Simulation summary

Compound	System	Functional	Remark	Result
amorphous In-Ga oxide (In:Ga = 1:5)	O atom (neighbours Ga at 1.85 Å (which has 4 O), Ga at 1.86 Å (4 O), In at 2.16 Å (5 O)), defect-free, quenched sample 2, 1 eV broadening, energy scale calibrated to ZnO's measured peak	LAK with a full core hole on r2SCAN geometries	such values missed their lab check; a learned potential made the glass	O K-edge absorption onset at a cross section of 0.25 Mb 532.58 eV; centroid energy of the O K-edge absorption spectrum between 528 and 548 eV 538.62 eV; O K-edge XAS peak position (1st of 4 peaks) 534.3 eV; O K-edge XAS peak position (peak 2 of 4) 537.9 eV; O K-edge XANES peak position (peak 3 of 4) 540.9 eV; oxygen K-edge absorption peak energy (4th of 4 peaks) 546.6 eV
non-crystalline In–Ga–Zn oxide with [In]:[Ga]:[Zn] = 2:3:1	O atom (neighbours Ga at 1.85 Å (which has 4 O), Zn at 2.02 Å (4 O), Ga at 2.15 Å (6 O), In at 2.17 Å (5 O); 3.77 Å from the defect) at an O vacancy (charge +2; the missing O was bonded to 1 In, 2 Ga and 1 Zn; nearest metals In at 2.0 Å, Ga at 2.0 Å, Zn at 2.2 Å, Ga at 2.4 Å and Ga at 3.4 Å), convolved with a 1 eV broadening function, energies calibrated on the observed peak of ZnO	r2SCAN with a full core hole	such values missed their lab check; a learned potential made the glass; includes a lasting rearrangement of the glass	O K-edge absorption onset at a cross section of 0.25 Mb 532.64 eV; centroid energy of the O K-edge absorption spectrum between 528 and 548 eV 538.59 eV; O K-edge XAS peak position (only peak) 534.6 eV
amorphous In-Zn oxide (In:Zn = 2:1)	O atom (neighbours Zn at 1.94 Å (which has 4 O), In at 2.11 Å (6 O), In at 2.15 Å (5 O)), defect-free, quenched sample 3, 1 eV broadening, energy scale calibrated to ZnO's measured peak	r2SCAN with a full core hole	such values missed their lab check; a learned potential made the glass	O K-edge absorption onset at a cross section of 0.25 Mb 531.07 eV; centroid energy of the O K-edge absorption spectrum between 528 and 548 eV 538.20 eV; O K-edge XAS peak position (1st of 2 peaks) 533.4 eV; O K-edge XAS peak position (peak 2 of 2) 537.9 eV
non-crystalline In–Ga–Zn oxide with [In]:[Ga]:[Zn] = 5:1:3	O atom (neighbours Ga at 1.87 Å (which has 4 O), Zn at 1.96 Å (4 O), Zn at 2.04 Å (5 O), Zn at 2.08 Å (4 O)), defect-free, melt-quenched sample 5, broadened by 1 eV, energy scale aligned to the experimental peak of ZnO	r2SCAN with half a core hole	such values missed their lab check; a learned potential made the glass	O K-edge absorption onset at a cross section of 0.25 Mb 532.82 eV; centroid energy of the O K-edge absorption spectrum between 528 and 548 eV 538.99 eV; O K-edge XAS peak position (1st of 2 peaks) 535.3 eV; O K-edge XAS peak position (peak 2 of 2) 544.8 eV
amorphous Ga2O3	O atom (neighbours Ga at 1.82 Å (which has 4 O), Ga at 1.94 Å (5 O), Ga at 1.98 Å (6 O); 2.28 Å from the defect) at an O vacancy (charge +2; the missing O was bonded to 3 Ga; nearest metals Ga at 2.1 Å, Ga at 2.1 Å, Ga at 2.2 Å, Ga at 3.1 Å and Ga at 3.1 Å), convolved with a 1 eV broadening function, energies calibrated on the observed peak of ZnO	r2SCAN with a full core hole	such values missed their lab check; a learned potential made the glass	O K-edge absorption onset at a cross section of 0.25 Mb 532.88 eV; centroid energy of the O K-edge absorption spectrum between 528 and 548 eV 538.94 eV; O K-edge XAS peak position (1st of 3 peaks) 534.0 eV; O K-edge XAS peak position (peak 2 of 3) 539.8 eV; O K-edge XANES peak position (peak 3 of 3) 542.9 eV
amorphous InGaZnO4 of low density (5.24 g/cm³)	O atom (neighbours Zn at 1.88 Å (which has 3 O), Zn at 2.00 Å (4 O), Zn at 2.03 Å (4 O), Zn at 2.06 Å (5 O)), defect-free, quenched sample 5, 1 eV broadening, energy scale calibrated to ZnO's measured peak	LAK with a full core hole on r2SCAN geometries	such values missed their lab check; a learned potential made the glass	O K-edge absorption onset at a cross section of 0.25 Mb 531.54 eV; centroid energy of the O K-edge absorption spectrum between 528 and 548 eV 538.43 eV; O K-edge XAS peak position (1st of 4 peaks) 534.3 eV; O K-edge XAS peak position (peak 2 of 4) 537.3 eV; O K-edge XANES peak position (peak 3 of 4) 539.1 eV; oxygen K-edge absorption peak energy (4th of 4 peaks) 543.9 eV
a-In-Zn-O (cation ratio In:Zn = 1:2)	O atom (neighbours Zn at 1.93 Å (which has 4 O), Zn at 2.05 Å (4 O), Zn at 2.05 Å (4 O), Zn at 2.10 Å (5 O)), no defects, quench no. 3, restructured to lower energy, spectral broadening 1 eV, energy calibration based on the experimental peak position of ZnO	r2SCAN with half a core hole	such values missed their lab check; a learned potential made the glass	O K-edge absorption onset at a cross section of 0.25 Mb 531.46 eV; centroid energy of the O K-edge absorption spectrum between 528 and 548 eV 538.79 eV; O K-edge XAS peak position (1st of 2 peaks) 536.2 eV; O K-edge XAS peak position (peak 2 of 2) 546.1 eV
a-Ga-Zn-O (cation ratio Ga:Zn = 1:5)	O atom (neighbours Ga at 1.81 Å (which has 4 O), Zn at 1.95 Å (4 O), Zn at 1.95 Å (4 O); 3.22 Å from the defect) at an O vacancy (charge 0; the missing O was bonded to 1 Ga and 3 Zn; nearest metals Zn at 1.4 Å, Zn at 1.8 Å, Zn at 1.9 Å, Ga at 3.0 Å and Zn at 3.4 Å), convolved with a 1 eV broadening function, energies calibrated on the observed peak of ZnO	r2SCAN with a full core hole	such values missed their lab check; a learned potential made the glass; includes a lasting rearrangement of the glass	O K-edge absorption onset at a cross section of 0.25 Mb 531.95 eV; centroid energy of the O K-edge absorption spectrum between 528 and 548 eV 538.62 eV; O K-edge XAS peak position (1st of 3 peaks) 534.4 eV; O K-edge XAS peak position (peak 2 of 3) 537.8 eV; O K-edge XANES peak position (peak 3 of 3) 542.9 eV
non-crystalline In–Ga–Zn oxide with [In]:[Ga]:[Zn] = 3:2:1	O atom (neighbours Ga at 1.89 Å (which has 3 O), Zn at 1.93 Å (4 O), In at 2.11 Å (5 O); 3.18 Å from the defect) at an O vacancy (charge 0; the missing O was bonded to 2 In, 1 Ga and 1 Zn; nearest metals Zn at 1.7 Å, Ga at 1.7 Å, In at 2.6 Å, In at 3.0 Å and In at 3.7 Å), convolved with a 1 eV broadening function, energies calibrated on the observed peak of ZnO	LAK with a full core hole on r2SCAN geometries	such values missed their lab check; a learned potential made the glass	O K-edge absorption onset at a cross section of 0.25 Mb 530.95 eV; centroid energy of the O K-edge absorption spectrum between 528 and 548 eV 538.54 eV; O K-edge XAS peak position (1st of 5 peaks) 532.9 eV; O K-edge XAS peak position (peak 2 of 5) 535.3 eV; O K-edge XANES peak position (peak 3 of 5) 537.5 eV; oxygen K-edge absorption peak energy (4th of 5 peaks) 539.1 eV
non-crystalline In–Ga–Zn oxide with [In]:[Ga]:[Zn] = 3:1:1	O atom (neighbours Ga at 1.87 Å (which has 4 O), In at 2.09 Å (5 O), In at 2.16 Å (5 O)), defect-free, melt-quenched sample 6, broadened by 1 eV, energy scale aligned to the experimental peak of ZnO	r2SCAN with half a core hole	such values missed their lab check; a learned potential made the glass	O K-edge absorption onset at a cross section of 0.25 Mb 531.74 eV; centroid energy of the O K-edge absorption spectrum between 528 and 548 eV 538.79 eV; O K-edge XAS peak position (1st of 4 peaks) 533.7 eV; O K-edge XAS peak position (peak 2 of 4) 536.2 eV; O K-edge XANES peak position (peak 3 of 4) 541.9 eV; oxygen K-edge absorption peak energy (4th of 4 peaks) 545.0 eV
amorphous In-Ga-Zn oxide (In:Ga:Zn = 4:1:1)	O atom (neighbours Ga at 1.82 Å (which has 4 O), In at 2.08 Å (5 O), In at 2.11 Å (4 O); 2.57 Å from the defect) at an O vacancy (charge 0; the missing O was bonded to 2 In and 1 Ga; nearest metals In at 1.3 Å, In at 1.9 Å, Ga at 2.6 Å, Zn at 3.1 Å and In at 3.9 Å), 1 eV broadening, energy scale calibrated to ZnO's measured peak	r2SCAN with half a core hole	such values missed their lab check; a learned potential made the glass	O K-edge absorption onset at a cross section of 0.25 Mb 531.62 eV; centroid energy of the O K-edge absorption spectrum between 528 and 548 eV 538.58 eV; O K-edge XAS peak position (1st of 3 peaks) 532.8 eV; O K-edge XAS peak position (peak 2 of 3) 535.5 eV; O K-edge XANES peak position (peak 3 of 3) 538.5 eV
a-Ga-Zn-O (cation ratio Ga:Zn = 2:1)	O atom (neighbours Ga at 1.90 Å (which has 4 O), Ga at 1.90 Å (4 O), Ga at 1.95 Å (4 O); 2.37 Å from the defect) at an O vacancy (charge +2; the missing O was bonded to 2 Ga and 2 Zn; nearest metals Ga at 2.2 Å, Zn at 2.4 Å, Ga at 2.4 Å, Zn at 2.7 Å and Zn at 2.8 Å), convolved with a 1 eV broadening function, energies calibrated on the observed peak of ZnO	r2SCAN with half a core hole	such values missed their lab check; a learned potential made the glass	O K-edge absorption onset at a cross section of 0.25 Mb 532.41 eV; centroid energy of the O K-edge absorption spectrum between 528 and 548 eV 539.12 eV; O K-edge XAS peak position (1st of 2 peaks) 534.6 eV; O K-edge XAS peak position (peak 2 of 2) 540.5 eV